{"compound": "HNEt2 adsorbed on α-cristobalite SiO2(101) with 4.9 single silanols per nm²", "system": "coverage 0.61 per nm², reacted: C4H12N (with H from the surface, unbound)", "method": "ωB97M-V//r2SCAN+rVV10", "remark": "the same calculation in r2SCAN+rVV10 missed its lab check; other products may be lower", "reactive adsorption energy from the gas (negative if exothermic) [eV]": -0.99}
{"compound": "AlMe3 adsorbed on bare amorphous InGaZnO4", "system": "coverage 0.86 per nm², reacted: split into AlC2H6 (on O and Zn) and CH3 (on In), 1 Al-C bond opened", "method": "HSE06-D3//r2SCAN+rVV10", "remark": "not checked against measurements; one small patch, and a learned potential made the glass; counts from the monomer, though the vapour can be largely dimers; other products may be lower", "reactive adsorption energy from the gas (negative if exothermic) [eV]": -3.71}